Relaxed structures from a DFT study of these cases:
- C on O's site with added H near the interface of amorphous HfO2 on amorphous In3GaZn2O8
- C on O's site near the interface of amorphous HfO2 on amorphous In3GaZn2O8

They can include metastable forms and reference structures, such as a clean host or a free molecule. Learned potentials proposed many of the starting structures, and made any amorphous part.

A periodic cell (CGa10HHf40In30O159Zn20, charge +3), relaxed in r2SCAN:
261
Lattice="11 0 0 0 11 0 0 0 26.6804" pbc="T T T"
O 7.902 1.016 0.022
O 5.168 3.434 0.107
In 1.686 9.221 0.172
O 4.3 5.934 0.348
O 4.859 0.072 0.627
Ga 0.779 4.126 0.673
O 3.47 8.444 0.814
In 9.636 1.865 0.949
O 10.421 5.401 0.885
O 0.429 7.744 1.048
Zn 4.903 1.871 1.106
O 6.971 5.508 1.395
O 7.454 9.661 1.403
Zn 6.871 7.619 1.507
O 8.869 7.408 1.625
In 1.817 0.947 1.767
In 9.604 9.445 1.779
O 0.68 10.178 1.835
O 0.577 2.655 1.866
O 1.897 5.13 1.881
Zn 5.699 4.23 1.984
Zn 7.228 0.458 2.089
In 3.628 6.688 2.121
In 4.587 9.712 2.192
In 8.803 5.323 2.319
Ga 0.673 6.474 2.368
O 9.215 0.451 2.502
O 3.42 2.193 2.612
O 6.303 2.363 2.584
O 9.098 3.255 2.71
O 5.314 7.799 2.835
Zn 2.979 4.034 3.079
O 4.592 5.107 3.327
O 2.035 7.364 3.298
O 2.888 10.678 3.255
O 5.835 10.79 3.473
O 10.508 5.846 3.654
In 1.409 9.25 3.727
Zn 5.135 1.559 3.908
Zn 7.799 2.487 3.937
O 10.211 9.097 3.889
In 10.895 3.502 3.953
O 0.483 1.375 4.196
O 7.861 5.661 4.245
In 9.86 0.121 4.595
In 2.43 1.542 4.616
In 5.735 6.568 4.625
O 1.926 3.76 4.734
In 9.19 7.38 4.661
O 7.915 0.732 4.92
O 7.233 8.095 4.914
In 6.536 9.946 5.275
O 4.184 1.595 5.542
O 9.704 3.722 5.633
O 3.773 6.819 5.641
O 7 3.078 5.658
O 1.773 9.161 5.773
Ga 7.946 4.683 5.854
In 2.634 5.154 6.222
O 4.602 9.715 6.221
O 6.201 5.47 6.348
H 1.735 0.308 6.43
O 9.917 7.811 6.545
Ga 3.303 8.384 6.489
O 10.385 10.9 6.575
Zn 5.406 3.445 6.848
In 7.641 1.425 6.938
Zn 0.249 9.154 6.946
O 7.382 10.345 7.148
Ga 4.345 0.274 7.242
C 2.317 0.763 7.27
O 1.021 5.327 7.487
O 8.671 5.332 7.484
O 5.633 1.572 7.583
O 3.772 4.12 7.555
In 10.386 4.066 7.63
O 1.617 1.575 7.915
Ga 9.1 7.071 7.964
O 9.163 2.288 8.078
Zn 6.368 6.001 8.166
O 2.815 8.002 8.244
In 10.185 0.389 8.56
O 6.351 4.029 8.816
O 7.493 7.555 8.752
O 0.574 9.733 8.849
Zn 1.481 6.621 8.948
In 6.968 9.693 9.019
O 4.692 10.44 9.01
O 10.429 6.971 9.277
Zn 5.474 1.273 9.573
In 4.345 4.417 9.572
In 2.644 9.608 9.64
O 7.339 1.019 9.709
Zn 2.153 1.99 9.721
O 9.067 9.917 9.722
In 8.019 3.311 9.769
O 10.06 4.19 9.786
O 5.278 6.366 9.844
O 4.05 2.409 10.037
O 2.641 5.576 10.241
Ga 10.546 8.739 10.258
O 10.494 1.174 10.457
O 1.378 7.99 10.725
O 2.365 0.352 10.755
Ga 9.799 5.864 10.784
In 7.023 7.054 10.972
O 6.489 9.103 10.978
O 8.013 5.217 11.159
In 3.786 7.096 11.165
In 8.605 0.48 11.284
O 1.643 2.907 11.312
O 9.151 7.625 11.33
In 10.577 2.988 11.643
O 3.628 9.101 11.561
O 8.478 2.622 11.755
Zn 0.805 0.341 11.87
Ga 5.19 10.026 11.859
In 3.676 1.936 12.102
In 2.025 4.777 12.148
O 10.815 9.65 12.063
O 5.486 0.829 12.219
O 4.051 4.074 12.153
O 10.865 5.187 12.174
O 5.459 6.761 12.557
In 1.352 8.309 12.819
Zn 8.05 4.185 12.903
O 8.023 10.579 13.02
In 9.164 8.737 13.132
O 10.807 1.44 13.154
O 2.647 6.584 13.156
Ga 5.018 5.107 13.293
O 2.619 0.937 13.581
O 6.399 4.043 13.79
O 5.241 9.803 13.758
O 10.731 7.451 13.87
O 1.22 3.89 13.968
O 7.755 7.625 14.072
Zn 5.912 7.956 14.092
Hf 6.414 0.41 14.301
O 9.211 4.512 14.411
Hf 10.964 5.536 14.405
Zn 3.377 10.341 14.421
Zn 9.828 0.658 14.742
Hf 1.188 1.994 14.719
O 2.264 8.734 14.677
O 4.341 5.297 15.018
O 5.185 1.895 15.073
O 8.119 0.386 15.408
Hf 3.146 6.973 15.389
O 0.529 10.904 15.383
Zn 8.302 6.691 15.609
O 10.452 2.38 15.686
O 4.899 7.967 15.717
Hf 5.827 3.873 15.779
O 1.49 5.886 15.831
O 2.471 2.357 16.233
O 5.887 10.765 16.209
O 9.998 5.914 16.258
O 3.129 10.693 16.336
O 7.479 2.751 16.357
Hf 9.247 3.817 16.447
O 6.953 5.423 16.384
Hf 1.369 9.703 16.721
Hf 4.347 1.197 16.876
O 7.644 7.934 17.051
Hf 5.823 8.927 17.247
Hf 7.799 0.891 17.35
O 4.675 3.378 17.345
O 2.506 7.813 17.289
O 10.805 8.266 17.378
O 0.137 4.094 17.596
Hf 0.649 6.393 17.666
O 9.499 10.669 17.664
Hf 2.015 3.304 17.921
O 9.239 2.071 18.243
O 8.617 4.625 18.217
O 5.953 1.268 18.342
Hf 9.049 8.792 18.343
Hf 7.07 6.002 18.358
O 5.313 7.378 18.452
O 4.501 9.901 18.543
O 7.239 10.02 18.537
O 1.293 10.648 18.496
O 3.365 1.876 18.688
O 2.192 5.171 18.721
O 0.897 2.12 19.132
Hf 10.486 0.553 19.243
Hf 10.044 3.671 19.439
O 5.969 4.806 19.357
Hf 3.614 8.143 19.395
Hf 5.231 2.994 19.464
O 10.68 5.869 19.502
O 8.346 7.171 19.482
O 1.498 7.714 19.741
O 10.002 9.473 20.013
Hf 2.507 0.67 20.106
Hf 5.907 10.716 20.052
O 6.817 2.439 20.528
Hf 1.53 5.774 20.644
O 4.518 1.043 20.749
O 9.819 1.935 20.703
O 8.716 4.497 20.742
O 3.624 6.579 20.686
O 2.732 9.705 20.743
O 5.102 9.043 20.923
O 0.641 0.179 21.01
O 0.492 3.988 21.024
Hf 9.295 6.348 21.134
O 4.285 3.692 21.175
Hf 0.714 9.07 21.188
O 7.358 10.708 21.374
O 2.306 1.919 21.733
O 0.101 6.976 21.885
Hf 7.475 3.496 22.001
Hf 0.317 2.149 22.062
O 8.022 7.633 22.055
Hf 4.375 5.48 22.245
O 6.39 5.216 22.374
O 2.247 5.609 22.548
Hf 3.911 9.138 22.584
Hf 8.232 9.543 22.615
Hf 4.151 2.148 22.676
O 1.97 8.544 22.807
O 10.237 9.422 22.79
O 4.236 0.021 23.139
O 8.822 5.395 23.078
O 6.191 2.359 23.295
O 8.893 2.621 23.278
O 4.832 7.399 23.291
O 0.601 0.696 23.706
O 4.046 4.046 23.687
Hf 7.204 6.633 23.744
O 0.426 3.28 23.782
Hf 1.334 6.864 23.808
O 7.268 8.691 24.204
O 8.595 10.928 24.262
Hf 9.707 4.218 24.506
O 3.219 1.82 24.576
Hf 7.537 1.722 24.688
Hf 10.507 10.273 24.667
O 10.905 5.917 24.898
O 3.646 9.207 24.875
O 5.708 5.809 24.992
O 6.106 0.244 25.052
O 2.799 6.323 25.052
Hf 1.156 1.941 25.221
O 0.565 8.508 25.185
Hf 4.099 0.111 25.269
O 8 3.544 25.479
O 8.351 6.321 25.466
Hf 3.834 4.457 25.634
Hf 4.498 7.455 25.597
Hf 7.326 9.866 26.013
O 10.82 0.617 26.18
O 10.572 3.153 26.156
O 2.154 3.554 26.25
Zn 6.933 4.942 26.248
O 9.317 9.164 26.186
Hf 10.005 7.13 26.332
O 2.32 0.317 26.459
O 6.072 8.32 26.475

A periodic cell (CGa10HHf40In30O159Zn20, charge +3), relaxed in r2SCAN:
261
Lattice="11 0 0 0 11 0 0 0 26.6804" pbc="T T T"
O 5.155 3.321 0.063
In 1.718 9.294 0.236
O 4.286 5.851 0.361
O 5.015 0.01 0.524
Ga 0.8 4.151 0.677
O 3.45 8.312 0.776
In 9.581 1.874 0.906
O 10.47 5.439 0.913
O 0.427 7.791 1.099
Zn 4.86 1.79 1.195
O 6.961 5.436 1.394
Zn 6.898 7.499 1.459
O 7.332 9.679 1.494
O 8.868 7.401 1.664
O 0.52 2.697 1.835
In 9.576 9.435 1.773
O 0.641 10.224 1.87
In 1.755 0.991 1.995
Zn 5.696 4.112 1.965
O 1.904 5.054 2.029
In 4.842 9.531 1.983
Zn 7.145 0.501 2.148
In 3.614 6.569 2.165
In 8.797 5.292 2.296
O 9.169 0.419 2.427
Ga 0.699 6.477 2.374
O 6.342 2.288 2.463
O 3.454 2.085 2.628
O 9.024 3.227 2.711
O 5.352 7.641 2.814
O 3.057 10.394 2.921
Zn 3.009 3.844 3.282
O 4.606 4.989 3.353
O 2.027 7.35 3.384
O 5.688 10.743 3.599
O 10.527 5.829 3.652
In 1.501 9.284 3.676
In 10.868 3.546 3.794
Zn 7.572 2.466 3.919
Zn 4.088 0.739 3.976
O 0.498 1.387 4.034
O 10.339 9.12 3.951
O 7.958 5.56 4.277
In 9.869 0.172 4.449
In 5.844 6.485 4.583
In 9.316 7.344 4.642
O 7.387 8.049 4.712
O 7.952 0.719 4.905
O 1.832 3.726 4.879
In 6.742 9.886 5.196
O 2.852 0.769 5.53
O 3.792 6.71 5.58
O 7.083 3.084 5.728
O 9.949 3.54 5.685
In 1.125 1.9 5.939
Ga 8.116 4.617 5.881
O 2.204 9.496 5.91
In 2.6 5.148 6.247
O 10.705 0.154 6.438
O 6.321 5.5 6.362
O 5.084 9.197 6.375
O 10.023 7.898 6.534
C 2.731 10.77 6.5
Ga 3.556 8.187 6.583
In 7.602 1.378 6.949
Zn 5.509 3.538 6.856
Zn 0.293 9.275 6.903
O 7.551 10.296 7.117
H 1.955 0.059 7.216
O 5.466 1.371 7.207
Ga 4.556 10.752 7.295
O 8.851 5.317 7.438
O 3.821 4.106 7.504
O 1.024 5.47 7.491
In 10.548 3.996 7.751
Ga 9.205 7.062 7.929
O 0.908 2.247 7.969
O 9.053 2.3 8.109
Zn 6.373 6.068 8.155
O 2.877 7.994 8.27
In 10.343 0.573 8.543
O 7.589 7.534 8.727
O 6.328 3.963 8.768
O 0.604 9.791 8.776
Zn 1.49 6.662 8.98
In 7.103 9.674 9.012
O 4.773 10.355 9.098
O 10.46 7.013 9.297
Zn 5.409 1.327 9.354
Zn 2.034 2.076 9.499
O 7.228 0.942 9.609
In 4.332 4.427 9.56
In 2.633 9.626 9.65
O 9.145 9.992 9.676
In 8.029 3.371 9.75
O 10.06 4.226 9.829
O 5.313 6.365 9.815
O 3.968 2.399 9.863
O 2.662 5.615 10.235
Ga 10.55 8.796 10.243
O 10.441 1.206 10.508
O 2.299 0.431 10.61
O 1.387 8.054 10.694
Ga 9.81 5.907 10.801
In 7.04 7.067 10.988
O 6.545 9.102 10.97
In 8.538 0.52 11.22
O 1.641 2.926 11.245
O 8.018 5.239 11.154
In 3.814 7.12 11.161
O 9.159 7.667 11.325
O 3.655 9.135 11.532
O 8.432 2.64 11.71
In 10.571 3.013 11.664
Ga 5.233 10.051 11.813
Zn 0.798 0.385 11.852
In 3.601 1.892 11.933
O 4.086 4.058 12.048
In 2.045 4.767 12.13
O 10.837 9.676 12.057
O 5.447 0.854 12.186
O 10.883 5.219 12.174
O 5.464 6.752 12.541
In 1.344 8.314 12.808
Zn 8.046 4.185 12.898
O 8.007 10.62 12.977
O 2.651 6.593 13.113
In 9.165 8.787 13.125
O 10.799 1.479 13.159
Ga 5.011 5.077 13.25
O 2.583 0.924 13.491
O 5.251 9.816 13.725
O 6.399 4.042 13.78
O 1.236 3.898 13.947
O 10.722 7.469 13.858
O 7.76 7.648 14.049
Zn 5.913 7.968 14.076
Hf 6.4 0.434 14.282
O 9.226 4.504 14.388
Hf 10.97 5.549 14.391
Zn 3.376 10.362 14.374
O 2.28 8.739 14.647
Zn 9.831 0.69 14.745
Hf 1.205 1.999 14.703
O 4.329 5.295 14.971
O 5.181 1.909 15.075
O 8.114 0.408 15.384
Hf 3.151 6.986 15.373
O 0.532 10.912 15.365
Zn 8.297 6.714 15.597
O 10.479 2.399 15.684
O 4.907 7.969 15.705
Hf 5.822 3.89 15.772
O 1.492 5.901 15.813
O 2.48 2.365 16.219
O 9.993 5.925 16.236
O 5.888 10.774 16.192
O 7.483 2.773 16.343
O 3.133 10.704 16.296
Hf 9.257 3.829 16.441
O 6.941 5.447 16.372
Hf 1.376 9.716 16.713
Hf 4.346 1.203 16.87
O 7.646 7.951 17.043
Hf 5.821 8.942 17.24
Hf 7.797 0.908 17.335
O 4.669 3.399 17.338
O 2.501 7.828 17.265
O 10.804 8.28 17.368
O 0.141 4.118 17.589
Hf 0.65 6.406 17.657
O 9.494 10.689 17.654
Hf 2.02 3.319 17.908
O 9.241 2.094 18.225
O 8.62 4.648 18.205
O 5.956 1.284 18.328
Hf 9.051 8.81 18.339
Hf 7.074 6.021 18.351
O 5.313 7.4 18.449
O 4.497 9.925 18.532
O 7.236 10.035 18.53
O 1.299 10.668 18.48
O 3.366 1.887 18.678
O 2.191 5.186 18.712
O 0.899 2.139 19.116
Hf 10.489 0.575 19.232
O 5.974 4.823 19.347
Hf 10.047 3.694 19.436
Hf 3.619 8.165 19.408
Hf 5.233 3.01 19.456
O 10.681 5.888 19.496
O 8.341 7.195 19.484
O 1.503 7.734 19.738
O 10.012 9.493 20
Hf 2.507 0.687 20.104
Hf 5.907 10.73 20.05
O 6.825 2.456 20.508
Hf 1.527 5.791 20.639
O 4.519 1.059 20.742
O 9.824 1.953 20.688
O 8.718 4.522 20.74
O 3.623 6.591 20.678
O 2.723 9.722 20.75
O 5.086 9.06 20.922
O 0.638 0.197 21.005
O 0.488 4.002 21.025
Hf 9.287 6.373 21.142
O 4.289 3.71 21.162
Hf 0.707 9.086 21.193
O 7.346 10.707 21.384
O 2.299 1.942 21.723
O 0.099 6.994 21.878
Hf 7.466 3.518 21.988
Hf 0.312 2.159 22.069
O 8.011 7.646 22.076
Hf 4.378 5.503 22.244
O 6.392 5.24 22.38
O 2.242 5.633 22.544
Hf 3.901 9.153 22.6
Hf 8.218 9.556 22.643
Hf 4.141 2.172 22.669
O 1.961 8.566 22.826
O 10.23 9.425 22.796
O 4.18 0.047 23.132
O 8.823 5.418 23.094
O 8.896 2.637 23.249
O 6.184 2.381 23.265
O 4.82 7.404 23.297
O 0.613 0.698 23.727
O 4.048 4.063 23.666
O 0.433 3.279 23.792
Hf 7.207 6.646 23.774
Hf 1.337 6.876 23.816
O 7.262 8.7 24.246
O 8.612 10.942 24.245
Hf 9.72 4.214 24.496
Hf 7.533 1.712 24.65
O 3.219 1.863 24.589
Hf 10.505 10.284 24.681
O 6.108 0.229 24.937
O 10.899 5.936 24.902
O 3.669 9.222 24.893
O 5.712 5.81 25.011
O 2.79 6.317 25.051
O 0.553 8.527 25.241
Hf 4.098 0.138 25.268
Hf 1.167 1.936 25.261
O 8.013 3.528 25.467
O 8.354 6.34 25.51
Hf 3.86 4.395 25.635
Hf 4.455 7.426 25.622
Hf 7.259 9.91 26.053
O 10.821 0.617 26.191
O 10.564 3.173 26.158
Zn 6.923 4.894 26.236
O 9.265 9.183 26.237
O 2.142 3.584 26.252
Hf 10.026 7.157 26.334
O 2.359 0.374 26.541
O 6.035 8.314 26.539
O 7.898 0.975 26.633

A periodic cell (CGa10HHf40In30O159Zn20, charge +4, net moment 1 μB), relaxed in r2SCAN:
261
Lattice="11 0 0 0 11 0 0 0 26.6804" pbc="T T T"
O 7.919 1.011 0.032
O 4.341 5.812 0.342
In 1.686 9.311 0.281
O 5.02 0.089 0.553
Ga 0.815 4.154 0.734
O 3.436 8.341 0.754
O 10.446 5.491 0.868
In 9.654 1.868 0.961
Zn 5.071 1.961 1.014
O 0.268 7.884 1.184
O 7.003 5.457 1.403
O 7.523 9.672 1.453
Zn 6.929 7.581 1.607
In 1.921 1.048 1.932
In 9.678 9.426 1.851
O 0.572 2.701 1.952
O 1.903 5.181 1.95
In 4.782 9.6 1.989
O 0.745 10.296 1.956
In 3.643 6.617 2.112
Zn 7.258 0.478 2.167
O 3.538 2.309 2.332
In 8.838 5.266 2.323
O 8.791 7.49 2.331
Zn 5.908 4.224 2.376
Ga 0.69 6.548 2.44
O 9.287 0.435 2.51
O 6.28 2.339 2.589
O 9.053 3.203 2.757
O 5.328 7.725 2.832
O 3.147 10.599 3.057
Zn 2.984 3.941 3.186
O 2.063 7.451 3.341
O 4.571 5.103 3.426
O 5.847 10.767 3.451
Zn 4.483 1.142 3.68
O 10.535 5.782 3.652
In 1.616 9.395 3.767
Zn 7.643 2.449 3.997
In 10.878 3.566 3.963
O 10.484 9.228 4.198
O 7.809 5.519 4.274
In 9.985 0.372 4.545
O 0.675 1.604 4.51
In 9.12 7.351 4.49
In 5.762 6.545 4.666
O 1.876 4.106 4.802
O 7.97 0.714 4.927
O 7.223 8.039 4.996
In 6.655 9.949 5.22
O 3.753 1.609 5.377
O 3.814 6.965 5.646
O 9.761 3.765 5.707
O 7.018 3.02 5.775
Ga 7.988 4.614 5.928
In 1.994 2.405 6.051
O 1.932 9.436 6.085
O 4.739 9.692 6.173
In 2.595 5.46 6.272
H 1.415 0.345 6.384
O 6.156 5.417 6.391
O 9.877 7.56 6.44
Zn 10.858 9.135 6.387
O 10.226 10.895 6.567
Ga 4.077 0.337 6.718
Ga 3.526 8.419 6.683
Zn 5.373 3.419 6.818
In 7.59 1.315 7.003
C 2.068 10.679 6.955
O 7.393 10.253 7.152
O 5.429 1.387 7.418
O 3.581 3.969 7.361
O 0.989 5.532 7.515
O 8.611 5.209 7.63
In 10.504 4.002 7.701
O 0.961 2.317 7.881
Ga 9.088 6.971 7.951
O 9.05 2.292 8.114
Zn 6.386 5.946 8.191
O 1.456 10.447 8.162
O 3.005 7.978 8.371
In 10.441 0.616 8.454
O 6.22 3.89 8.774
O 7.513 7.52 8.78
Zn 1.445 6.733 9.003
In 7.066 9.66 9.059
O 10.361 6.959 9.311
Zn 5.391 1.217 9.392
Zn 1.988 2.001 9.506
In 4.23 4.369 9.492
O 9.349 9.905 9.539
O 7.278 0.849 9.629
O 4.866 10.297 9.633
In 7.996 3.371 9.7
In 2.78 9.655 9.701
O 3.927 2.354 9.846
O 10.076 4.175 9.814
O 5.297 6.265 9.84
O 2.611 5.634 10.238
O 10.507 1.139 10.449
Ga 10.374 8.647 10.413
O 1.237 8.246 10.531
O 2.306 0.407 10.717
Ga 9.789 5.815 10.794
In 7.03 7.02 10.995
O 8.002 5.183 11.143
O 6.706 9.078 11.11
In 8.603 0.473 11.197
O 1.645 2.917 11.236
In 3.862 7.047 11.172
O 9.15 7.58 11.433
In 10.582 2.975 11.6
Ga 5.197 10.064 11.604
O 8.453 2.599 11.663
O 3.573 9.016 11.671
Zn 0.786 0.326 11.873
In 3.601 1.873 11.928
O 4.08 4.041 12.059
In 2.041 4.738 12.138
O 5.461 0.862 12.207
O 10.875 5.184 12.18
O 10.783 9.655 12.152
O 5.484 6.708 12.565
In 1.382 8.334 12.762
Zn 8.056 4.098 12.891
O 8.133 10.68 13.04
O 10.812 1.48 13.125
O 2.606 6.582 13.094
In 9.157 8.759 13.227
Ga 5.033 5.032 13.257
O 2.624 0.92 13.53
O 5.27 9.823 13.645
O 6.439 4.057 13.845
O 10.763 7.45 13.858
O 1.241 3.883 13.971
Zn 5.898 8.005 14.034
O 7.744 7.644 14.126
Hf 6.377 0.452 14.204
Zn 3.431 10.311 14.327
O 9.246 4.453 14.393
Hf 10.975 5.538 14.374
Zn 9.789 0.643 14.642
O 2.275 8.733 14.642
Hf 1.218 1.962 14.671
O 4.311 5.288 14.962
O 5.222 1.945 15.113
O 0.49 10.872 15.319
O 8.068 0.573 15.378
Hf 3.147 6.987 15.353
O 10.488 2.32 15.676
Zn 8.263 6.683 15.651
O 4.894 7.981 15.693
Hf 5.799 3.931 15.824
O 1.478 5.91 15.808
O 5.87 10.761 16.137
O 2.48 2.331 16.205
O 9.965 5.887 16.27
O 3.132 10.686 16.259
Hf 9.349 3.757 16.392
O 6.839 5.534 16.449
O 7.492 2.897 16.467
Hf 1.373 9.72 16.664
Hf 4.327 1.188 16.836
O 7.628 8.007 17.05
Hf 5.8 9.004 17.195
Hf 7.796 0.956 17.331
O 2.497 7.822 17.262
O 4.58 3.458 17.364
O 10.795 8.285 17.353
O 0.18 4.104 17.572
Hf 0.676 6.424 17.647
O 9.488 10.73 17.651
Hf 2.094 3.328 17.88
O 9.258 2.153 18.237
O 8.684 4.721 18.192
O 5.943 1.299 18.28
Hf 9.055 8.842 18.327
Hf 6.948 6.172 18.373
O 1.302 10.682 18.449
O 5.306 7.427 18.452
O 4.493 9.945 18.516
O 7.234 10.074 18.522
O 3.378 1.864 18.66
O 2.203 5.202 18.7
O 0.932 2.164 19.113
Hf 10.52 0.579 19.221
O 6.105 4.756 19.325
Hf 5.243 2.974 19.446
Hf 3.591 8.198 19.396
Hf 10.178 3.674 19.467
O 10.69 5.86 19.476
O 8.363 7.196 19.468
O 1.498 7.736 19.723
O 10.031 9.514 19.982
Hf 2.527 0.684 20.093
Hf 5.938 10.739 20.056
O 6.84 2.384 20.496
Hf 1.566 5.798 20.626
O 3.652 6.598 20.637
O 4.534 1.067 20.722
O 9.873 1.952 20.702
O 8.76 4.477 20.706
O 2.733 9.719 20.729
O 5.103 9.076 20.904
O 0.662 0.193 21
O 0.543 4.001 21.045
O 4.323 3.714 21.13
Hf 9.311 6.344 21.131
Hf 0.709 9.088 21.191
O 7.36 10.68 21.408
O 2.328 1.934 21.721
O 0.124 6.992 21.85
Hf 7.512 3.463 21.963
Hf 0.354 2.13 22.097
O 8.062 7.635 22.08
Hf 4.438 5.517 22.213
O 6.452 5.207 22.361
O 2.3 5.641 22.514
Hf 3.942 9.166 22.599
Hf 4.173 2.179 22.664
Hf 8.226 9.543 22.681
O 1.993 8.59 22.811
O 10.243 9.422 22.809
O 4.23 0.067 23.123
O 8.892 5.387 23.073
O 6.217 2.371 23.26
O 8.916 2.617 23.277
O 4.83 7.39 23.255
O 4.072 4.087 23.63
O 0.634 0.683 23.739
O 0.467 3.254 23.815
Hf 7.287 6.605 23.779
Hf 1.428 6.885 23.785
O 7.272 8.657 24.27
O 8.629 10.929 24.304
Hf 9.75 4.197 24.507
O 3.239 1.87 24.577
Hf 7.53 1.737 24.703
Hf 10.53 10.273 24.697
O 10.99 5.915 24.834
O 3.776 9.222 24.858
O 6.155 0.214 24.976
O 5.797 5.852 25
O 2.853 6.332 25.041
O 0.626 8.506 25.243
Hf 4.146 0.142 25.268
Hf 1.205 1.927 25.279
O 8.076 3.548 25.493
O 8.458 6.343 25.496
Hf 3.867 4.375 25.601
Hf 4.537 7.425 25.606
Hf 7.333 9.88 26.073
O 10.853 0.595 26.215
O 10.626 3.17 26.207
Hf 10.144 7.118 26.218
O 9.326 9.111 26.235
O 5.349 3.253 26.348
O 2.183 3.554 26.309
Zn 6.816 4.769 26.293
O 2.383 0.344 26.509
O 6.05 8.343 26.623
